Simulation summary

DFT (r2SCAN) run on VCo2B4 in Immm finished: elastic constant C11 = 582 GPa, elastic constant C12 = 184 GPa, elastic constant C13 = 165 GPa, elastic constant C22 = 508 GPa, elastic constant C23 = 176 GPa, elastic constant C33 = 668 GPa
DFT (r2SCAN) run on orthorhombic Pd6Au5Zn in Cmmm finished: elastic constant C44 = 90.3 GPa, elastic constant C55 = 88.3 GPa, elastic constant C66 = 7.7 GPa
r2SCAN+rVV10 run on Mo2TeSe2S in P3m1 finished: elastic constant C11 = 177 GPa, elastic constant C12 = 50.5 GPa, elastic constant C13 = 11.7 GPa, elastic constant C33 = 49.7 GPa, elastic constant C44 = 15.9 GPa, elastic constant C14 = -0.1 GPa
DFT (r2SCAN) run on La3YIn4 in P4/mmm finished: elastic constant C11 = 66.8 GPa, elastic constant C12 = 47.2 GPa, elastic constant C13 = 46.4 GPa, elastic constant C33 = 69.9 GPa, elastic constant C44 = 40.4 GPa, elastic constant C66 = 44.3 GPa
r2SCAN+rVV10 run on monoclinic Hg2OCl in C2/c (remark: elastically unstable) finished: elastic constant C44 = -4.7 GPa, elastic constant C55 = 15.9 GPa, elastic constant C66 = 7.0 GPa, elastic constant C15 = 1.8 GPa, elastic constant C25 = -0.9 GPa, elastic constant C35 = 4.0 GPa
DFT (r2SCAN) run on monoclinic LaGa2Al in C2/m finished: elastic constant C44 = 69.9 GPa, elastic constant C55 = 56.5 GPa, elastic constant C66 = 51.0 GPa, elastic constant C15 = 23.3 GPa, elastic constant C25 = -12.9 GPa, elastic constant C35 = 2.8 GPa
DFT (r2SCAN) run on ZrPtGa5 in P4/mmm finished: elastic constant C11 = 176 GPa, elastic constant C12 = 68.3 GPa, elastic constant C13 = 87.1 GPa, elastic constant C33 = 191 GPa, elastic constant C44 = 32.8 GPa, elastic constant C66 = 32.4 GPa
DFT (r2SCAN) run on hexagonal Ti3SnB in P63/mmc finished: elastic constant C11 = 249 GPa, elastic constant C12 = 58.4 GPa, elastic constant C13 = 72.3 GPa, elastic constant C33 = 247 GPa, elastic constant C44 = 85.1 GPa
DFT (r2SCAN) run on triclinic strontium diselenite in P-1 finished: elastic constant C11 = 75.1 GPa, elastic constant C12 = 15.7 GPa, elastic constant C13 = 19.4 GPa, elastic constant C22 = 67.0 GPa, elastic constant C23 = 14.4 GPa, elastic constant C33 = 58.5 GPa
DFT (r2SCAN) run on orthorhombic Lu7YO12 in I212121 finished: elastic constant C44 = 81.3 GPa, elastic constant C55 = 81.9 GPa, elastic constant C66 = 82.5 GPa
r2SCAN+rVV10 run on rhombohedral CoSc7I12 in R-3 finished: elastic constant C11 = 46.2 GPa, elastic constant C12 = 11.8 GPa, elastic constant C13 = 9.4 GPa, elastic constant C33 = 54.4 GPa, elastic constant C44 = 13.4 GPa, elastic constant C14 = -1.3 GPa
DFT (r2SCAN) run on orthorhombic Y4InSn3 in Pmm2 finished: elastic constant C11 = 118 GPa, elastic constant C12 = 61.5 GPa, elastic constant C13 = 24.0 GPa, elastic constant C22 = 111 GPa, elastic constant C23 = 31.8 GPa, elastic constant C33 = 151 GPa
DFT (r2SCAN) run on orthorhombic Eu3Ga8 in Immm finished: elastic constant C44 = 37.2 GPa, elastic constant C55 = 45.0 GPa, elastic constant C66 = 37.9 GPa
DFT (r2SCAN) run on orthorhombic Ti3In5 in Pmmm finished: elastic constant C11 = 143 GPa, elastic constant C12 = 62.1 GPa, elastic constant C13 = 56.5 GPa, elastic constant C22 = 139 GPa, elastic constant C23 = 54.0 GPa, elastic constant C33 = 137 GPa
DFT (r2SCAN) run on monoclinic Cs2Sb2OF10 in P2/c (remark: elastically unstable) finished: elastic constant C46 = -1.4 GPa
r2SCAN+U run on monoclinic Tl2Ni(SeO4)2·6H2O in P21/c finished: elastic constant C44 = 8.5 GPa, elastic constant C55 = 12.8 GPa, elastic constant C66 = 5.3 GPa, elastic constant C15 = -6.1 GPa, elastic constant C25 = -0.1 GPa, elastic constant C35 = -1.0 GPa
r2SCAN+rVV10 run on rhombohedral Rb3SnBr6 in R-3 finished: elastic constant C11 = 22.6 GPa, elastic constant C12 = 8.5 GPa, elastic constant C13 = 5.6 GPa, elastic constant C33 = 6.5 GPa, elastic constant C44 = 4.8 GPa, elastic constant C14 = -0.9 GPa
DFT (r2SCAN) run on La2OSe2 in P21/c finished: elastic constant C44 = 36.6 GPa, elastic constant C55 = 28.2 GPa, elastic constant C66 = 41.6 GPa, elastic constant C15 = -7.0 GPa, elastic constant C25 = -2.7 GPa, elastic constant C35 = -5.2 GPa
DFT (r2SCAN) run on monoclinic Zr4Au2In5 in P2/m finished: elastic constant C44 = 53.6 GPa, elastic constant C55 = 53.1 GPa, elastic constant C66 = 56.8 GPa, elastic constant C15 = -3.9 GPa, elastic constant C25 = 6.5 GPa, elastic constant C35 = 0.2 GPa
r2SCAN+U run on monoclinic RbTiP2O7 in P21/c finished: elastic constant C11 = 80.4 GPa, elastic constant C12 = 33.2 GPa, elastic constant C13 = 29.6 GPa, elastic constant C22 = 103 GPa, elastic constant C23 = 27.8 GPa, elastic constant C33 = 144 GPa
DFT (r2SCAN) run on orthorhombic Y3Mg4Pd4 in Immm finished: elastic constant C44 = 16.0 GPa, elastic constant C55 = 20.3 GPa, elastic constant C66 = 43.7 GPa
DFT (r2SCAN) run on tetragonal HfTi2Pd in P4mm finished: elastic constant C11 = 212 GPa, elastic constant C12 = 87.8 GPa, elastic constant C13 = 116 GPa, elastic constant C33 = 163 GPa, elastic constant C44 = 77.8 GPa, elastic constant C66 = 68.6 GPa
r2SCAN+rVV10 run on monoclinic TaWS4 in Pm finished: elastic constant C44 = 14.3 GPa, elastic constant C55 = 14.4 GPa, elastic constant C66 = 84.7 GPa, elastic constant C15 = -3.9 GPa, elastic constant C25 = 3.1 GPa, elastic constant C35 = -0.1 GPa
DFT (r2SCAN) run on orthorhombic Ga3Al5 in Cmmm finished: elastic constant C11 = 101 GPa, elastic constant C12 = 68.1 GPa, elastic constant C13 = 70.2 GPa, elastic constant C22 = 92.3 GPa, elastic constant C23 = 73.8 GPa, elastic constant C33 = 87.7 GPa
r2SCAN+U run on CrVO4-type VPO4 in Cmcm finished: elastic constant C44 = 102 GPa, elastic constant C55 = 56.2 GPa, elastic constant C66 = 64.4 GPa
r2SCAN+U run on CaFe3O5 in Cmcm finished: elastic constant C44 = 71.8 GPa, elastic constant C55 = 79.9 GPa, elastic constant C66 = 83.2 GPa
DFT (r2SCAN) run on SrCuScSe3 in P21/m finished: elastic constant C46 = -0.5 GPa
DFT (r2SCAN) run on reznitskyite (CaMgVO4F) (remark: elastically unstable) finished: elastic constant C11 = 165 GPa, elastic constant C12 = 54.9 GPa, elastic constant C13 = 40.5 GPa, elastic constant C22 = 222 GPa, elastic constant C23 = 55.5 GPa, elastic constant C33 = 133 GPa
r2SCAN+rVV10 run on monoclinic Y6SiP2Te3 in C2/m finished: elastic constant C11 = 169 GPa, elastic constant C12 = 24.5 GPa, elastic constant C13 = 32.0 GPa, elastic constant C22 = 138 GPa, elastic constant C23 = 62.8 GPa, elastic constant C33 = 130 GPa
DFT (r2SCAN) run on Zr5ZnSn3 in P63/mcm finished: elastic constant C11 = 226 GPa, elastic constant C12 = 77.0 GPa, elastic constant C13 = 54.8 GPa, elastic constant C33 = 214 GPa, elastic constant C44 = 69.3 GPa
DFT (r2SCAN) run on tetragonal AgCuPS4 in I-4 finished: elastic constant C11 = 60.6 GPa, elastic constant C12 = 34.8 GPa, elastic constant C13 = 38.7 GPa, elastic constant C33 = 51.7 GPa, elastic constant C44 = 16.4 GPa, elastic constant C66 = 16.2 GPa
DFT (r2SCAN) run on orthorhombic MoRuP finished: elastic constant C44 = 135 GPa, elastic constant C55 = 126 GPa, elastic constant C66 = 151 GPa